{"formula": "Sn3O2I2", "sg": "C2/m, no. 12", "xc": "r2SCAN+rVV10", "mean distance from the O site to its 5 nearest neighbours [Å]": 2.480}